| crystal | symmetry | case | method | work function [eV] |
|---|---|---|---|---|
| Al₃AuIr₅Zr | P4/mmm | (115) surface plane | r²SCAN | 5.06 |
| Bi₃La₂Th | I4/mmm | (001) surface plane | r²SCAN+rVV10 | 3.18 |
| titanium monoboride | Pnma | (100) surface plane | r²SCAN | 2.80 |
| AlSi₂Y₂ | Immm | (010) surface plane | r²SCAN | 4.22 |
| OsPtSi | Pnma | (301) surface plane | r²SCAN | 4.85 |
| BaIr₅Th₄ | Cmcm | (010) surface plane | PBE | 1.66 |
| LaPtH | Cmcm | (130) surface | r²SCAN+rVV10 | 3.17 |
| NiSiZr | Pnma | (201) surface plane, without spin polarization | r²SCAN | 3.75 |
| LiPtAl2 | Fm-3m | (111) surface | r²SCAN+rVV10 | 3.41 |
| Ba3Si4 | Immm | (010) surface | PBE | 1.88 |
| CHf₂S₂ | R-3m | (0001) surface plane | r²SCAN | 6.26 |
| CsCu4S3 | P4/mmm | (102) surface | PBE | 4.15 |